DFT results

We ran PET-OMAD-S (machine-learned potential) on half-Heusler HfIrSb [F-43m] and found that its longitudinal sound speed in the polycrystalline material is 4.221 km s⁻¹, its transverse elastic wave velocity in the polycrystal is 2.031 km s⁻¹ and its ΘD (elastic) is 248.2 K.
When Cs2SrZn2SeS3 [Cm] is calculated with GGA-PBEsol, the longitudinal sound speed in the polycrystalline material is 3.392 km s⁻¹, the transverse elastic wave velocity in the polycrystal is 1.962 km s⁻¹ and the ΘD (elastic) is 214.0 K.